PBE run on SiO2, (110)-oriented film, ~12 Å thick, outermost O replaced by Se finished: ionisation energy = 6.6 eV
PBEsol run on CuLiHBr (11-20) [R3m, rhombohedral], 3.8 Å thin film finished: ionisation energy = 5.3 eV